r2SCAN-L predicts that CrCoY$_2$O$_6$ (space group R-3, rhombohedral) has a maximum spin magnetic moment on a single atom of 2.639 Bohr magnetons.
WC gives SrTe$_3$ (space group P-42$_1$m, tetragonal) a calculated VBM–CBM gap of 0.58 eV.
DFT-PBEsol predicts that Mn2NiGaN (space group P4/mmm) has a magnetic moment of 0.64 μB per atom.
PET-OMat-S (machine-learned potential) gives Ti2CoMg (space group F-43m) a formation energy per atom of 0.10 eV atom⁻¹.
rev-vdW-DF2 gives TiW$_3$S$_8$ (space group P-6m2, hexagonal) a theoretical density of 6.519 g/cm³, an average nearest-neighbor distance of 2.418 Å, a lattice parameter a of 3.202 Å, a lattice constant c of 24.55 Å and a Ti-site bond length averaged over the 6 nearest neighbours of 2.405 Å.
HLE17 gives CdAs$_2$ (space group I4$_1$22, tetragonal) (ε$_{biax}$ = -0.8% in the (100) plane) an electron effective mass m* of 0.11 m_0. In experiments on unstrained CdAs2 (I4122), the electron mass is 0.2 m_e.
DFT (r2SCAN) gives ZrCdN$_2$ (space group I4$_1$/amd, tetragonal) a lowest optical phonon frequency at Γ (imaginary shown as negative) of -51.31 cm⁻¹.
DFT (r2SCAN) predicts that Hg$_5$Se$_4$Te (space group R3m, rhombohedral) (ε$_{biax}$ = +3% in the (0001) plane) has a volume per atom of 31.9 A^3/atom.
hybrid DFT (HSE06) gives PbTi3O7 (space group P21/m) (-3% uniaxial strain along [100], other dimensions held) a calculated VBM–CBM gap of 3.25 eV.
r2SCAN+D3(BJ) predicts that C$_{16}$H$_8$F$_6$O$_6$S$_2$ (space group P-1, triclinic) (under 0.5 GPa) (remark: doubtful) has a direction-averaged hole mass m$_h$ (harmonic mean) of 2.533 m_0.
DFT-PBEsol predicts that Ni$_2$PdFe$_2$Mn (space group Pmmm, orthorhombic) has a lattice parameter a of 2.567 Å, a unit-cell parameter b of 3.554 Å, a lattice constant c of 7.653 Å, a theoretical density of 9.284 g/cm³, an average nearest-neighbor distance of 2.469 Å and a minimum distance from Pd to its nearest neighbors of 2.567 Å.
GW (G₀W₀@PBE) predicts that Li$_2$S (space group P6$_3$/mmc, hexagonal) has a calculated minimum direct band gap of 5.368 eV.
DFT-PBEsol gives GaZnCu$_2$Te$_4$ (space group Fmm2, orthorhombic) a volume per atom of 26.3 A^3/atom.
DFT (r2SCAN) gives Cu$_2$DyLaSi$_2$ (space group P-3m1, trigonal) (remark: doubtful) a DOS within ~0.2 eV of E$_F$ of 1.088 states/eV per atom.
CAM-B3LYP gives Zn$_2$HgCdS$_4$ (space group Pm, monoclinic) a calculated VBM–CBM gap of 4.71 eV.
DFT (r2SCAN) gives PtZn2Al (space group P63/mmc) a volume per atom of 15.5 A^3/atom.